With HSE06 hybrid DFT, we obtain for neutral interstitial Sc in monoclinic Sc₆As₃PS₂ in C2/m (36-atom cell) a density of states within about 0.4 eV of the Fermi energy of 0.332 states/eV per atom.
With r2SCAN meta-GGA, we obtain for a sheet of PtSnMoS6 in P312 (1 layer) an E_vac − E_CBM of 5.5 eV.
With r2SCAN meta-GGA, we obtain for Ag incorporated on the Zn sublattice in cubic MgNi₄Zn in F4̄3m (1 in 4) an a-axis length of 6.664 angstrom, a mean dopant–neighbour distance over the 16 closest atoms of 2.817 angstrom and a change in average atomic volume of 0.842 %.
With HSE06 hybrid DFT, we obtain for the (110) cubic YAl surface in Pm3̄m (12.6 Å film) a calculated E_g of 0.0 eV.
With r2SCAN+rVV10, we obtain for neutral interstitial C in hexagonal YNi₃AlB in P6/mmm (36-atom cell, from the pure elements) a ΔE_f of 2.0 eV.
Calculations on the (10-10) surface of Ti3Mo3Ge2Si in P-62m (12.0 Å film) with r2SCAN+SOC yield a density of states within about 0.2 eV of the Fermi energy of 0.712 states/eV per atom.
With PET-OMat-S (machine-learned potential), we obtain for monoclinic Zr₄Ru₃PtGe₄ in Pm a transverse acoustic velocity v_T in polycrystalline form of 2.639 km/s and a Debye temperature (elastic) of 341.7 K.
With r2SCAN meta-GGA, we obtain for the (010) monoclinic Sc₄S₅Se surface in C2/m (3.7 Å film) a surface formation energy of 0.7 J m-2.